Computed values

We ran one-shot HSE06 on r²SCAN+rVV10 orbitals and geometries on a freestanding (-201)-oriented film of θ-phase Al$_2$O$_3$ (C2/m, 6 cation layers thick) (indexed on a 11.8 × 2.9 × 5.6 Å cell, 2×1 cell, with 4 H2O taken up on each face per 41 Å² cell) (remark: not checked against measurements) and found that its relative energy (bulk R-3c corundum plus free H$_2$O at 0 K taken as zero) is -110.6 meV per cation and its E(parent) − E(α, corundum, R-3c) is 45.1 meV per cation.